First-principles data

crystal  symmetry  functional  result
RuMgLa2Ca  No. 123  DFT (r2SCAN)  field gradient Vzz (Ru) -17.1 ×10²¹ V/m²; field gradient's asymmetry (Ru) 0.00; quadrupole coupling size (Ru) 190 MHz; highest NQR line (Ru) 57.0 MHz
Al2AgCsBr8  No. 147  r2SCAN+rVV10  field gradient Vzz (Cs) 0.83 ×10²¹ V/m²; field gradient's asymmetry (Cs) 0.00; quadrupole coupling size (Cs) 0.069 MHz; highest NQR line (Cs) 0.015 MHz; field gradient Vzz (Ag) -0.63 ×10²¹ V/m²; field gradient's asymmetry (Ag) 0.00
Pd6La2Sb3  No. 189  DFT (r2SCAN)  field gradient Vzz (La) 3.34 ×10²¹ V/m²; field gradient's asymmetry (La) 0.00; quadrupole coupling size (La) 16.6 MHz; highest NQR line (La) 3.56 MHz; field gradient Vzz (Sb) -2.99 ×10²¹ V/m²; field gradient's asymmetry (Sb) 0.94
GaCd2CuSe4  No. 121  r2SCAN+rVV10  field gradient Vzz (Cu) 2.22 ×10²¹ V/m²; field gradient's asymmetry (Cu) 0.00; quadrupole coupling size (Cu) 11.8 MHz; highest NQR line (Cu) 5.91 MHz; field gradient Vzz (Cd) -3.65 ×10²¹ V/m²; field gradient's asymmetry (Cd) 0.00